Computed values

With RPBE, we obtain for Ti diffusion along the Σ13 (510)[001] STGB in bcc Mo (remark: the same calculation in r2SCAN missed its lab check) a relative energy of substitutional Ti, referenced to the most stable Ti state there of 0.00 eV, a ΔE(Ti_Mo–V_Mo) vs. the lowest-energy Ti configuration there of 1.15 eV and a ΔE_int for Ti (interstitial or interstitialcy, relative to the most stable Ti state there) of 1.44 eV. With DFT-r2SCAN, we obtain for Ti diffusion in fcc Ir (bulk) (remark: this method missed its lab check) a relative energy of substitutional Ti, referenced to the most stable Ti state there of 0.00 eV and a ΔE(Ti_Ir–V_Ir) vs. the lowest-energy Ti configuration there of 1.58 eV.